With DFT (PBEsol), we obtain for the band of the Si-H stretch of SiH2 bonded to two O (2 modes per cell) at the reacting site after the step O-SiH3* + H2O → O-SiH2(OH)* + H2 (earlier: SiH3(NiPr2) binds at O-H and loses NiPr2 as HNiPr2) on hydroxylated α-cristobalite SiO2(101) (single silanols, 4.9 OH/nm²) (supercell cross-section 1.6 nm²) (remark: not checked against measurements; the product may have lower forms) an infrared intensity (per cell, field normal to the surface) of 36 km/mol.

Calculations on a Zn atom (bonded to 4 O; 3.95 Å from the defect) at an O vacancy holding one H (charge +1; as H on metal; the missing O was bonded to 2 Ga and 2 Zn; nearest metals Zn at 1.6 Å, Zn at 2.2 Å, Ga at 2.3 Å, Ga at 2.6 Å and Ga at 3.5 Å) in a-InGaZnO4 model prepared by cooling at 3 K/ps with HSE06 on r2SCAN geometries (remark: such values missed their lab check; a learned potential made the glass) yield a quadrupole coupling C_Q of ⁶⁷Zn of -14.3 MHz.